Simulation summary

## BaSc2Ge3O10 (space group P21/m)
r2SCAN results
distance to the next valence band: 0.00 eV